| Formula | Symmetry | System | Functional | Remark | Result |
|---|---|---|---|---|---|
| Rb₂(C₆HO₄Cl₂)₂(C₆H₂O₄Cl₂)·6H₂O | P1̄ | vacancy on the carbon sublattice (VC), Wyckoff position 2i (0.48, 0.1, 0.15) | r2SCAN+rVV10 with HSE06 band edges | - | (0/+1) defect level above the top of the valence band 0.47 eV; donor ionization energy (0/+1) 1.56 eV |
| GaMoO₄ | I4₁md | (110) face, terminated by half a layer of O, with half a layer of O, GaMo, 2 O, 2 O and GaMo beneath, from the bulk band edges | hybrid DFT (HSE06) | - | ionization potential 7.57 eV |
| skutterudite NiSb₃ | - | (100) face, Sb-terminated, with Ni beneath | DFT (r2SCAN) | - | vacuum work function 4.61 eV |
| NiUSe₃ | Pnma | (101) face, terminated by 2 Se, with U beneath | DFT (r2SCAN) | - | surface energy σ 0.51 J/m^2 |
| SrMg₂Bi₂ | P3̄m1 | (101̄1) face, Mg-terminated, with Bi beneath | r2SCAN+rVV10 | - | surface energy σ 0.50 J/m^2 |
| h-boron nitride | P6₃/mmc | vacancy on the boron sublattice adjacent to an interstitial hydrogen atom (V_B–Hᵢ) | PBE0 | - | acceptor ionization energy (−1/0) 2.08 eV; (−2/−1) defect level above the top of the valence band 4.01 eV |
| wurtzite ZnO | P63mc | Cu on Zn's site next to F on O's site | PBE0 | - | (0/+1) defect level above the top of the valence band 2.48 eV |
| chalcostibite copper antimony disulphide | - | cobalt substitutional on copper (CoCu) | hybrid DFT (HSE06) | - | (0/+1) defect level above the top of the valence band 1.06 eV; donor ionization energy (0/+1) 0.56 eV |
| HfZrO4 | Pc | La on Hf's site next to La on Hf's site, an ordered alloy | hybrid DFT (HSE06) | La_Hf–La_Hf(-2) can rearrange into a lower defect; La_Hf–La_Hf can rearrange into a lower defect | total magnetisation (charge state -2) 0 Bohr magnetons |
| La3Ni2In3 | C2/m | (100) surface, ending in In over La | DFT (r2SCAN) | - | vacuum work function 3.38 eV |
| monoclinic zirconium oxide | - | carbon substitutional on oxygen adjacent to an interstitial hydrogen atom (C_O–Hᵢ) | PBE0 | - | binding energy of the complex (C_O⁺² + Hᵢ⁺¹ ⇌ (C_O–Hᵢ)⁺³, positive = bound) 1.14 eV; binding energy of the complex (C_O⁰ + Hᵢ⁺¹ ⇌ (C_O–Hᵢ)⁺¹, positive = bound) 1.64 eV; binding energy of the complex (C_O⁻² + Hᵢ⁺¹ ⇌ (C_O–Hᵢ)⁻¹, positive = bound) 1.62 eV; binding energy of the complex (C_O⁻² + Hᵢ⁻¹ ⇌ (C_O–Hᵢ)⁻³, positive = bound) -0.28 eV |
| Ba₄In₂Te₂S₅ | P4/mbm | (101) face, terminated by half a layer of S, with S and BaInS beneath, from the bulk band edges | r2SCAN+rVV10 | - | conduction band minimum below the vacuum level 2.92 eV |
| alpha-aluminium oxide | R3̄c | carbon substitutional on oxygen adjacent to a silicon substitutional on aluminum (CO–SiAl) | hybrid DFT (HSE06) | - | acceptor ionization energy (−1/0) 4.78 eV; (−1/0) defect level below the bottom of the conduction band 3.33 eV; (−3/−1) defect level above the top of the valence band 7.56 eV; (−3/−1) defect level below the bottom of the conduction band 0.55 eV |
| MgZnMnF₆ | P3̄1c | (101̄1) face, F-terminated, with Zn and F beneath, from the bulk band edges | hybrid DFT (HSE06) | - | ionization potential 7.64 eV |
| Hf₂Nb₂C₃ | C2/m | (100) face, Hf-terminated, with Nb beneath | DFT (r2SCAN) | - | vacuum work function 4.63 eV |
| cubic Y2O3 | Ia-3 | Ge on Y's site next to Hf on Y's site | DFT (r2SCAN) | - | binding energy of the complex (Ge_Y⁺¹ + Hf_Y⁺¹ ⇌ (Ge_Y–Hf_Y)⁺², positive = bound) -0.09 eV; binding energy of the complex (Ge_Y⁻¹ + Hf_Y⁺¹ ⇌ (Ge_Y–Hf_Y)⁰, positive = bound) 0.60 eV |
| BeSiP2 | I-42d | Al on Si's site | r2SCAN with HSE06 band edges | - | acceptor ionization energy (−1/0) 0.09 eV; (−1/0) defect level below the bottom of the conduction band 1.78 eV |
| C₃H₆N₇NaO₂ | C2/c | (112̄) face, terminated by H (out of Na₂H₆), with H₂O (out of CH₂NO₂), N (out of HN₂), N, C (out of CN₂), CN, 2 N (out of CN₂), HN (out of HN₂), CHNO₂ (out of CH₂NO₂) and Na₂H₆ beneath, from the bulk band edges | r2SCAN+rVV10 | - | ionization potential 6.81 eV |
| wurtzite gallium(III) nitride | P6₃mc | iron substitutional on gallium adjacent to a sulfur substitutional on nitrogen (FeGa–SN) | hybrid DFT (HSE06) | shallow levels aren't counted | maximum stable charge 1 e; lowest stable net charge 0 e |
| HgₓMg₁₋ₓTe (x = 0.886) | F4̄3m | statistically disordered mixed crystal | hybrid DFT (HSE06) | - | calculated E_g 0.28 eV |
| La₄HfN₅ | I4 | (101) face, La-terminated, with N, La, N and Hf beneath | DFT (r2SCAN) | - | vacuum work function 2.70 eV |
| trirutile zinc tantalate | - | zinc self-interstitial (Znᵢ) | r2SCAN with HSE06 band edges | further charges may be stable | number of unpaired spins in charge state +2 0.00; number of unpaired spins in charge state +1 1 |
| BaNdGaO₄ | P2₁2₁2₁ | zirconium substitutional on neodymium (ZrNd), under the most favorable growth conditions for the defect | r2SCAN with HSE06 band edges | - | defect formation enthalpy with the Fermi energy at midgap 1.39 eV |
| ordered Sc₀.₂₅Al₀.₇₅N | Cm | carbon substitutional on nitrogen (CN), position 2a, x/a = 0.3, y/b = 0, z/c = 0.29 | r2SCAN with HSE06 band edges | - | number of unpaired spins in charge state +3 0.00; number of unpaired spins in charge state +1 0.00; number of unpaired spins in charge state 0 1; number of unpaired spins in charge state -1 0.00 |